r²SCAN predicts that VRh [Cmmm] (-3% biaxial strain in the (001) plane, other dimensions held) has a mean NN distance of 2.429 Å, a min. Rh–1NN distance of 2.575 Å and a longest Rh–neighbour distance in the first coordination sphere of 2.817 Å.
r²SCAN gives triclinic Lu<sub>3</sub>CuO<sub>6</sub> [P-1] (+3% uniaxial strain along [010], other dimensions held) a mean NN distance of 2.044 Å, a min. Cu–1NN distance of 1.854 Å and a longest Cu–neighbour distance in the first coordination sphere of 1.917 Å.
GGA-PBEsol predicts that monoclinic WO3 [P21/c] (+1.5% biaxial strain in the (010) plane, other dimensions held) has a mean NN distance of 1.806 Å, a min. W–1NN distance of 1.781 Å and a longest W–neighbour distance in the first coordination sphere of 2.118 Å.
HSE gives monoclinic SrGaTaO<sub>5</sub> [C2/c] (+1.5% uniaxial strain along [010], other dimensions held) a mean NN distance of 1.961 Å, a min. Ga–1NN distance of 1.849 Å and a longest Ga–neighbour distance in the first coordination sphere of 1.854 Å.
GGA-PBEsol predicts that tetragonal GdPd<sub>2</sub>Si<sub>2</sub> [I4/mmm] (-4.5% uniaxial strain along [001], other dimensions held) has a mean NN distance of 2.488 Å, a min. Pd–1NN distance of 2.401 Å and a longest Pd–neighbour distance in the first coordination sphere of 2.401 Å.
HSE gives tetragonal ordered CsCaP<sub>0.5</sub>As<sub>0.5</sub> [P4mm] (on the lattice of Cs2Sr2PAs) a mean NN distance of 3.290 Å and an average nearest-neighbor distance at the 4-coordinate Ca site of 3.014 Å.
r²SCAN gives LuCrB4 [Cmmm] (on the lattice of ScCrB4) a mean NN distance of 1.930 Å and an average nearest-neighbor distance at the 14-coordinate Lu site of 2.601 Å.
GGA-PBEsol gives Re5Fe3 [Cmmm] (on the lattice of Mn5Fe3) (remark: doubtful) a mean NN distance of 2.376 Å and an average nearest-neighbor distance at the 12-coordinate Re site of 2.437 Å.
r²SCAN predicts that Ag6Cu [C2/m] (+5.4% shear strain between [100] and [010]) has a mean NN distance of 2.723 Å, a min. Cu–1NN distance of 2.701 Å and a longest Cu–neighbour distance in the first coordination sphere of 2.938 Å.
r²SCAN gives tetragonal TiCuAl<sub>2</sub> [P4/mmm] (on the lattice of TiPtAl2) a mean NN distance of 2.673 Å and an average nearest-neighbor distance at the 12-coordinate Cu site of 2.709 Å.
r²SCAN+D3(BJ) gives an isolated sheet of ordered Sn<sub>0.5</sub>Ge<sub>0.5</sub>Bi<sub>2</sub>Se<sub>4</sub> (+1% biaxial strain in its plane) a mean NN distance of 2.825 Å, a vertical height h between the lowest and highest atoms of 10.75 Å, a min. Bi–1NN distance of 2.842 Å and a longest Bi–neighbour distance in the first coordination sphere of 3.086 Å.
GGA-PBEsol predicts that trigonal Sr<sub>3</sub>Fe<sub>3</sub>Si<sub>2</sub>SbO<sub>14</sub> [P321] (spins 120° order) has a mean NN distance of 1.852 Å.
r²SCAN gives tetragonal LaYMgAl [P4mm] (on the lattice of LaYAgAl) a mean NN distance of 3.142 Å and an average nearest-neighbor distance at the 13-coordinate Mg site of 3.419 Å.
HSE gives trigonal SrGaSiH [P3m1] (+2.4% biaxial strain in the (10-10) plane) (remark: doubtful: two programs disagree under PBEsol) a mean NN distance of 2.115 Å, a min. Ga–1NN distance of 1.765 Å and a longest Ga–neighbour distance in the first coordination sphere of 1.765 Å.
HSE predicts that thortveitite-type In2Ge2O7 [C2/m] (+4.5% shear strain between [001] and [010]) has a mean NN distance of 1.807 Å, a min. Ge–1NN distance of 1.722 Å and a longest Ge–neighbour distance in the first coordination sphere of 1.759 Å.
r²SCAN gives monoclinic ordered Sn<sub>0.6</sub>Ge<sub>0.4</sub> [Cm] (+3.6% shear strain between [100] and [010]) a mean NN distance of 2.801 Å, a min. Sn–1NN distance of 2.804 Å and a longest Sn–neighbour distance in the first coordination sphere of 3.590 Å.
HSE predicts that trigonal Bi<sub>2</sub>S<sub>3</sub> [P31c] (+1.6% biaxial strain in the (0001) plane, other dimensions held) has a mean NN distance of 2.548 Å, a min. S–1NN distance of 2.519 Å and a longest S–neighbour distance in the first coordination sphere of 2.965 Å.
r²SCAN gives monoclinic Ba<sub>2</sub>PbZr<sub>3</sub>O<sub>9</sub> [C2] (+3.6% biaxial strain in the (100) plane, other dimensions held) a mean NN distance of 2.200 Å, a min. Zr–1NN distance of 2.046 Å and a longest Zr–neighbour distance in the first coordination sphere of 2.311 Å.
r²SCAN gives orthorhombic ordered Ir<sub>2</sub>Si<sub>0.5</sub>Ge<sub>0.5</sub> [Pmn2<sub>1</sub>] (+5.4% shear strain between [100] and [001]) a mean NN distance of 2.445 Å, a min. Si–1NN distance of 2.403 Å and a longest Si–neighbour distance in the first coordination sphere of 2.559 Å.
r²SCAN predicts that Ba2 Hf1 Nb1 O6 [No. 225] ((111) biaxial strain, ε∥ = +3%, ε⊥ = 0) has a mean NN distance of 2.261 Å, a min. O–1NN distance of 2.084 Å and a longest O–neighbour distance in the first coordination sphere of 2.129 Å.
r²SCAN+rVV10 predicts that trigonal PtZrSnSe<sub>6</sub> [P312] (on the lattice of HfZrSnSe6) has a mean NN distance of 2.582 Å and an average nearest-neighbor distance at the 6-coordinate Pt site of 2.542 Å.
GGA-PBEsol gives CsKUBr6 [F-43m] (+1.5% biaxial strain in the (111) plane, other dimensions held) a mean NN distance of 2.995 Å, a min. K–1NN distance of 3.850 Å and a longest K–neighbour distance in the first coordination sphere of 3.905 Å.
r²SCAN predicts that orthorhombic TiNbMo<sub>14</sub> [Cmmm] (+3% uniaxial strain along [001], other dimensions held) has a mean NN distance of 2.736 Å, a min. Ti–1NN distance of 2.742 Å and a longest Ti–neighbour distance in the first coordination sphere of 2.830 Å.
r²SCAN gives Sn4Se5 [I4/m] (+1.5% shear strain between [100] and [001]) a mean NN distance of 2.807 Å, a min. Sn–1NN distance of 2.802 Å and a longest Sn–neighbour distance in the first coordination sphere of 3.001 Å.
HSE gives rubidium potassium copper antimonide (RbK2Cu3Sb2) [R-3m, rhombohedral] (constrained to the RbK2Cu3As2 lattice) a mean NN distance of 2.869 Å and an average nearest-neighbor distance at the 3-coordinate Sb site of 2.496 Å.
r²SCAN gives monoclinic Ca<sub>3</sub>TaO<sub>6</sub> [C2/m] (+4.5% biaxial strain in the (100) plane, other dimensions held) a mean NN distance of 2.138 Å, a min. Ca–1NN distance of 2.418 Å and a longest Ca–neighbour distance in the first coordination sphere of 2.457 Å.
r²SCAN gives monoclinic PbGe<sub>3</sub>O<sub>8</sub> [C2/m] (+1.6% uniaxial strain along [010], other dimensions held) a mean NN distance of 1.925 Å, a min. Pb–1NN distance of 2.134 Å and a longest Pb–neighbour distance in the first coordination sphere of 2.146 Å.
GGA-PBEsol predicts that CuPTe3 [Cmc21] (on the lattice of CuAsTe3) has a mean NN distance of 2.652 Å and an average nearest-neighbor distance at the 6-coordinate P site of 2.884 Å.
GGA-PBEsol gives tetragonal Ru<sub>3</sub>Co<sub>3</sub>Ni [I4mm] (-4.5% biaxial strain in the (001) plane, other dimensions held) a mean NN distance of 2.424 Å, a min. Ru–1NN distance of 2.458 Å and a longest Ru–neighbour distance in the first coordination sphere of 2.625 Å.
rev-vdW-DF2 predicts that rhombohedral Ge<sub>5</sub>Se<sub>6</sub> [R-3m] (on the lattice of Ge5Te6) has a mean NN distance of 2.720 Å and an average first-shell bond length around the Se site of 2.844 Å.
GGA-PBEsol predicts that FeCo5Ga4 [P4/mmm] (+1.6% biaxial strain in the (100) plane, other dimensions held) has a mean NN distance of 2.472 Å, a min. Fe–1NN distance of 2.439 Å and a longest Fe–neighbour distance in the first coordination sphere of 2.439 Å.
r²SCAN predicts that A15 Mo<sub>3</sub>Si (+3% biaxial strain in the (001) plane, other dimensions held) has a mean NN distance of 2.554 Å, a min. Si–1NN distance of 2.748 Å and a longest Si–neighbour distance in the first coordination sphere of 2.817 Å.